DFT results

monoclinic hafnium oxide, Sn substitutional on Hf complexed with the O self-interstitial, charge -1, spin 1/2, about C1 symmetry, nucleus: Hf with 7 O at 2.04 to 2.25 Å, 3.19 Å from the atom with the most spin | HSE06 hybrid DFT (remark: this charge is never the stable one; the isotropic part lacks core polarization) | Hf-177 isotropic HFCC: -10.6 MHz | ¹⁷⁷Hf anisotropic hyperfine parameter b (A∥ = a + 2b): -0.38 MHz